sodium–antimony neutral-atom pair in isolation, lowest state identified, spin-unrestricted SCF; scalar-relativistic CCSD(T) (remark: unlike r2SCAN's); net number of unpaired spins at a separation of 0.3 Å 0.00; net number of unpaired spins at a separation of 1.6 Å 0.00
yttrium–antimony neutral-atom pair in isolation, lowest state identified, spin-unrestricted SCF; scalar-relativistic r²SCAN (remark: spin-contaminated, so the true ground state's may differ); net number of unpaired spins at a separation of 0.45 Å 0.00; net number of unpaired spins at a separation of 1.8 Å 0.00; net number of unpaired spins at a separation of 2 Å 0.00
zinc–lead neutral-atom pair in isolation, lowest state identified, spin-unrestricted SCF; scalar-relativistic ωB97M-V (remark: unlike r2SCAN's); net number of unpaired spins at a separation of 0.35 Å 4
an isolated pair of neutral Ru and Au atoms, lowest electronic state found, spin-unrestricted; scalar-relativistic r²SCAN; net number of unpaired spins at a separation of 1.6 Å 3; net number of unpaired spins at a separation of 1.8 Å 3; net number of unpaired spins at a separation of 2 Å 3; net number of unpaired spins at a separation of 2.2 Å 3; net number of unpaired spins at a separation of 2.4 Å 3
titanium–arsenic neutral-atom pair in isolation, lowest state identified, spin-unrestricted SCF; scalar-relativistic CCSD(T) (remark: less sure, as one determinant describes the pair poorly; unlike r2SCAN's); net number of unpaired spins at a separation of 1.6 Å 1
fluorine–lanthanum neutral-atom pair in isolation, lowest state identified, spin-unrestricted SCF; scalar-relativistic r²SCAN (remark: the basis may hold a barely bound electron too tightly); net number of unpaired spins at a separation of 0.35 Å 0.00
magnesium–molybdenum neutral-atom pair in isolation, lowest state identified, spin-unrestricted SCF; scalar-relativistic r²SCAN; net number of unpaired spins at a separation of 0.25 Å 0.00; net number of unpaired spins at a separation of 0.3 Å 0.00; net number of unpaired spins at a separation of 0.35 Å 0.00; net number of unpaired spins at a separation of 0.4 Å 0.00; net number of unpaired spins at a separation of 0.45 Å 2; net number of unpaired spins at a separation of 0.8 Å 2
an isolated pair of neutral Cs and Hf atoms, lowest electronic state found, spin-unrestricted; scalar-relativistic PBE0 (remark: unlike r2SCAN's); net number of unpaired spins at a separation of 0.5 Å 3; net number of unpaired spins at a separation of 1.3 Å 5
neon–xenon neutral-atom pair in isolation, lowest state identified, spin-unrestricted SCF; scalar-relativistic r²SCAN; net number of unpaired spins at a separation of 0.2 Å 2; net number of unpaired spins at a separation of 0.25 Å 2; net number of unpaired spins at a separation of 0.3 Å 2; net number of unpaired spins at a separation of 0.35 Å 2; net number of unpaired spins at a separation of 0.4 Å 2; net number of unpaired spins at a separation of 0.45 Å 2
an isolated pair of neutral He and V atoms, lowest electronic state found, spin-unrestricted; scalar-relativistic CCSD(T) (remark: unlike r2SCAN's); net number of unpaired spins at a separation of 0.2 Å 1; net number of unpaired spins at a separation of 0.6 Å 1; net number of unpaired spins at a separation of 1.1 Å 3; net number of unpaired spins at a separation of 1.2 Å 3; net number of unpaired spins at a separation of 1.3 Å 3; net number of unpaired spins at a separation of 1.4 Å 3
neon–sulfur neutral-atom pair in isolation, lowest state identified, spin-unrestricted SCF; scalar-relativistic r²SCAN; net number of unpaired spins at a separation of 2.6 Å 2; net number of unpaired spins at a separation of 2.8 Å 2
an isolated pair of neutral Co and Ni atoms, lowest electronic state found, spin-unrestricted; scalar-relativistic r²SCAN; net number of unpaired spins at a separation of 0.8 Å 3; net number of unpaired spins at a separation of 0.9 Å 3; net number of unpaired spins at a separation of 1 Å 3; net number of unpaired spins at a separation of 1.1 Å 3; net number of unpaired spins at a separation of 1.2 Å 3; net number of unpaired spins at a separation of 1.3 Å 3
strontium–yttrium neutral-atom pair in isolation, lowest state identified, spin-unrestricted SCF; scalar-relativistic CCSD(T) (remark: unlike r2SCAN's); net number of unpaired spins at a separation of 1 Å 1; net number of unpaired spins at a separation of 3 Å 3
an isolated pair of neutral Al and Ru atoms, lowest electronic state found, spin-unrestricted; scalar-relativistic r²SCAN; net number of unpaired spins at a separation of 0.2 Å 3; net number of unpaired spins at a separation of 0.25 Å 3; net number of unpaired spins at a separation of 0.3 Å 3; net number of unpaired spins at a separation of 0.35 Å 3; net number of unpaired spins at a separation of 0.4 Å 1; net number of unpaired spins at a separation of 0.45 Å 1
an isolated pair of neutral Re and Bi atoms, lowest electronic state found, spin-unrestricted; scalar-relativistic PBE0 (remark: unlike r2SCAN's); net number of unpaired spins at a separation of 0.45 Å 2; net number of unpaired spins at a separation of 1.8 Å 2
an isolated pair of neutral Al and P atoms, lowest electronic state found, spin-unrestricted; scalar-relativistic LDA (remark: unlike r2SCAN's); net number of unpaired spins at a separation of 0.125 Å 2; net number of unpaired spins at a separation of 0.4 Å 2
yttrium–thallium neutral-atom pair in isolation, lowest state identified, spin-unrestricted SCF; scalar-relativistic ωB97M-V (remark: unlike r2SCAN's); net number of unpaired spins at a separation of 0.7 Å 0.00; net number of unpaired spins at a separation of 1.2 Å 0.00; net number of unpaired spins at a separation of 1.3 Å 0.00; net number of unpaired spins at a separation of 1.4 Å 0.00
an isolated pair of neutral Mn and Rb atoms, lowest electronic state found, spin-unrestricted; scalar-relativistic r²SCAN (remark: spin-contaminated, so the true ground state's may differ); net number of unpaired spins at a separation of 1.4 Å 0.00; net number of unpaired spins at a separation of 2.2 Å 4; net number of unpaired spins at a separation of 2.4 Å 4; net number of unpaired spins at a separation of 2.6 Å 4; net number of unpaired spins at a separation of 2.8 Å 4; net number of unpaired spins at a separation of 3 Å 4
strontium–silver neutral-atom pair in isolation, lowest state identified, spin-unrestricted SCF; scalar-relativistic r²SCAN; net number of unpaired spins at a separation of 0.8 Å 1; net number of unpaired spins at a separation of 0.9 Å 1; net number of unpaired spins at a separation of 1 Å 1; net number of unpaired spins at a separation of 1.1 Å 1; net number of unpaired spins at a separation of 1.2 Å 1; net number of unpaired spins at a separation of 1.3 Å 1
niobium–iridium neutral-atom pair in isolation, lowest state identified, spin-unrestricted SCF; scalar-relativistic r²SCAN; net number of unpaired spins at a separation of 1.8 Å 2; net number of unpaired spins at a separation of 2 Å 2
an isolated pair of neutral Mg and K atoms, lowest electronic state found, spin-unrestricted; scalar-relativistic r²SCAN; net number of unpaired spins at a separation of 1.5 Å 1; net number of unpaired spins at a separation of 1.6 Å 1; net number of unpaired spins at a separation of 1.8 Å 1; net number of unpaired spins at a separation of 2 Å 1; net number of unpaired spins at a separation of 2.2 Å 1; net number of unpaired spins at a separation of 2.4 Å 1
potassium–antimony neutral-atom pair in isolation, lowest state identified, spin-unrestricted SCF; scalar-relativistic Hartree-Fock (remark: unlike r2SCAN's); net number of unpaired spins at a separation of 0.25 Å 2; net number of unpaired spins at a separation of 2.2 Å 2
potassium–cadmium neutral-atom pair in isolation, lowest state identified, spin-unrestricted SCF; scalar-relativistic r²SCAN; net number of unpaired spins at a separation of 1.3 Å 1; net number of unpaired spins at a separation of 1.4 Å 1; net number of unpaired spins at a separation of 1.5 Å 1; net number of unpaired spins at a separation of 1.6 Å 1; net number of unpaired spins at a separation of 1.8 Å 1; net number of unpaired spins at a separation of 2 Å 1
calcium–indium neutral-atom pair in isolation, lowest state identified, spin-unrestricted SCF; scalar-relativistic LDA (remark: unlike r2SCAN's); net number of unpaired spins at a separation of 0.5 Å 1; net number of unpaired spins at a separation of 1.2 Å 1; net number of unpaired spins at a separation of 1.5 Å 1
yttrium–silver neutral-atom pair in isolation, lowest state identified, spin-unrestricted SCF; scalar-relativistic r²SCAN; net number of unpaired spins at a separation of 1.5 Å 2; net number of unpaired spins at a separation of 1.6 Å 2; net number of unpaired spins at a separation of 1.8 Å 2
an isolated pair of neutral Sn and Cs atoms, lowest electronic state found, spin-unrestricted; scalar-relativistic ωB97M-V (remark: unlike r2SCAN's); net number of unpaired spins at a separation of 0.7 Å 3; net number of unpaired spins at a separation of 2.6 Å 1
calcium–cesium neutral-atom pair in isolation, lowest state identified, spin-unrestricted SCF; scalar-relativistic MP2 (remark: unlike r2SCAN's); net number of unpaired spins at a separation of 1 Å 1
free scandium atom, spin-polarized, lowest-energy state found; scalar-relativistic r²SCAN; net number of unpaired spins 1; highest occupied orbital energy -3.69 eV
an isolated pair of neutral Ca and Sc atoms, lowest electronic state found, spin-unrestricted; scalar-relativistic r²SCAN (remark: spin-contaminated, so the true ground state's may differ); net number of unpaired spins at a separation of 2.6 Å 1; net number of unpaired spins at a separation of 2.8 Å 1
an isolated pair of neutral Nb and La atoms, lowest electronic state found, spin-unrestricted; scalar-relativistic PBE0 (remark: unlike r2SCAN's); net number of unpaired spins at a separation of 1.4 Å 2; net number of unpaired spins at a separation of 1.5 Å 2; net number of unpaired spins at a separation of 1.6 Å 2; net number of unpaired spins at a separation of 1.8 Å 2; net number of unpaired spins at a separation of 2 Å 2
fluorine–bromine neutral-atom pair in isolation, lowest state identified, spin-unrestricted SCF; scalar-relativistic r²SCAN; net number of unpaired spins at a separation of 1.1 Å 0.00; net number of unpaired spins at a separation of 1.2 Å 0.00; net number of unpaired spins at a separation of 1.3 Å 0.00; net number of unpaired spins at a separation of 1.4 Å 0.00; net number of unpaired spins at a separation of 1.5 Å 0.00; net number of unpaired spins at a separation of 1.6 Å 0.00
an isolated pair of neutral Mg and Tc atoms, lowest electronic state found, spin-unrestricted; scalar-relativistic r²SCAN; net number of unpaired spins at a separation of 1.3 Å 1; net number of unpaired spins at a separation of 1.4 Å 3; net number of unpaired spins at a separation of 1.5 Å 3; net number of unpaired spins at a separation of 1.6 Å 3; net number of unpaired spins at a separation of 1.8 Å 3; net number of unpaired spins at a separation of 2.4 Å 5